An Y-on-La antisite defect in La3YO6 (No. 206) was studied in HSE06, where its (2+/0) transition level above the valence band equals 0.57 eV and its (2+/0) transition level below the conduction band equals 3.96 eV.